In3N2Sb (space group I-4m2) by WC → density of states within about 0.2 eV of the Fermi level 0.273 states/eV per atom
rock-salt HfN (space group Fm-3m) by LAK → density of states within about 0.2 eV of the Fermi level 0.301 states/eV per atom, mean Fermi velocity 10.97 10⁵ m/s
Li2GeCrS6 (space group R3) by DFT-PBE (remark: doubtful) → density of states within about 0.2 eV of the Fermi level 0.209 states/eV per atom
ZrSi4Ge5 (space group Imm2) by DFT-PBEsol → density of states within about 0.2 eV of the Fermi level 0.277 states/eV per atom
VHfCN (space group P4/mmm) by MS2 → density of states within about 0.2 eV of the Fermi level 0.603 states/eV per atom, mean Fermi velocity 4.501 10⁵ m/s
TaNbC (space group P3m1), +3% isotropic strain within the (10-10) plane by DFT-PBEsol (remark: doubtful: the k-mesh, or the interpolation on it, may be too coarse) → density of states within about 0.2 eV of the Fermi level 0.322 states/eV per atom
NbMo (space group Pm-3m) by DFT-PBEsol → density of states within about 0.2 eV of the Fermi level 0.568 states/eV per atom, mean Fermi velocity 8.653 10⁵ m/s, shear modulus (Hill average) 87.73 GPa, Young's modulus (Hill average) 233.9 GPa, Drude plasma energy (mean over directions) 8.528 eV, resistivity times mean free path, ρλ (mean over directions) 6.211 10⁻¹⁶ Ω m²
W2ZrTiN4 (space group Cmmm), at 2 GPa by DFT-PBE → density of states within about 0.2 eV of the Fermi level 0.491 states/eV per atom
ZrNbSiGe (space group Pmm2) by TPSS → density of states within about 0.2 eV of the Fermi level 0.475 states/eV per atom
Cs2NaNiF6 (space group Fm-3m) by DFT-r2SCAN → density of states within about 0.2 eV of the Fermi level 0.497 states/eV per atom, spin polarisation near the Fermi level 100 %, largest spin moment on one atom 0.967 μB
SbTaS4 (space group P-6m2) by rev-vdW-DF2 → density of states within about 0.2 eV of the Fermi level 0.585 states/eV per atom
PbCuS2 (space group P4/mmm) by DFT-PBEsol → density of states within about 0.2 eV of the Fermi level 0.528 states/eV per atom, mean Fermi velocity 5.299 10⁵ m/s